Calculated properties

[r²SCAN+rVV10] In2ThCl6 (indium thorium chloride) [P21/c]: Bader volume averaged over In sites = 30.2 Å^3, Bader volume averaged over Th sites = 19.8 Å^3, Bader volume averaged over Cl sites = 33.6 Å^3
[r²SCAN+rVV10] ScPoI [Pmmn]: Bader volume averaged over Sc sites = 12.1 Å^3, Bader volume averaged over Po sites = 45.0 Å^3, Bader volume averaged over I sites = 47.3 Å^3
[r²SCAN] Zr2NiC (zirconium nickel carbide) [Cmcm]: Bader volume averaged over Zr sites = 13.3 Å^3, Bader volume averaged over Ni sites = 17.7 Å^3, Bader volume averaged over C sites = 15.5 Å^3
[r²SCAN+rVV10] C18H18O4 [P-1]: Bader volume averaged over C sites = 9.8 Å^3, Bader volume averaged over H sites = 6.1 Å^3, Bader volume averaged over O sites = 16.4 Å^3
[r²SCAN+rVV10] Na3LaNp2Se6 (sodium lanthanum neptunium selenide) [C2/m]: Bader volume averaged over Na sites = 9.7 Å^3, Bader volume averaged over La sites = 21.8 Å^3, Bader volume averaged over Np sites = 22.2 Å^3, Bader volume averaged over Se sites = 38.3 Å^3
[r²SCAN+rVV10] NaSr2BiO (sodium strontium bismuth oxide) [P4/mmm]: Bader volume averaged over Na sites = 9.7 Å^3, Bader volume averaged over Sr sites = 19.7 Å^3, Bader volume averaged over Bi sites = 56.8 Å^3, Bader volume averaged over O sites = 18.7 Å^3
[r²SCAN] TaNbNiP (tantalum niobium nickel phosphide) [P21/m]: Bader volume averaged over Ta sites = 14.4 Å^3, Bader volume averaged over Nb sites = 13.9 Å^3, Bader volume averaged over Ni sites = 13.1 Å^3, Bader volume averaged over P sites = 16.0 Å^3
[r²SCAN] C40 vanadium disilicide: Bader volume averaged over V sites = 9.6 Å^3, Bader volume averaged over Si sites = 13.9 Å^3
[r²SCAN+rVV10] RbTmBr4 (rubidium thulium bromide) [C2/c]: Bader volume averaged over Rb sites = 28.7 Å^3, Bader volume averaged over Tm sites = 14.6 Å^3, Bader volume averaged over Br sites = 40.8 Å^3
[r²SCAN] Ti2PtGe2 (titanium platinum germanide) [C2/m]: Bader volume averaged over Ti sites = 11.2 Å^3, Bader volume averaged over Pt sites = 22.0 Å^3, Bader volume averaged over Ge sites = 18.3 Å^3
[r²SCAN] MgRh4Si6 [I-42m]: Bader volume averaged over Mg sites = 6.1 Å^3, Bader volume averaged over Rh sites = 20.1 Å^3, Bader volume averaged over Si sites = 14.3 Å^3
[r²SCAN] Fe-Pd-Pt compound FePd2Pt3 [Cmmm]: Bader volume averaged over Fe sites = 9.5 Å^3, Bader volume averaged over Pd sites = 14.2 Å^3, Bader volume averaged over Pt sites = 16.9 Å^3